## SmRuGe (space group P4/nmm), on the lattice of SmFeGe
r2SCAN results
total magnetic moment per atom: 2.05 μB per atom